{"formula": "Pt2Si", "sg": "I4/mmm", "case": "free-standing 0.8 nm diameter [110] nanowire, 18 atoms per repeat, as Pt12Si6", "xc": "DFT-r2SCAN", "average relaxation-induced bond strain with respect to the ideal as-cut geometry [%]": -1.8, "largest center-to-center distance between atoms across the nanowire [Å]": 6.8}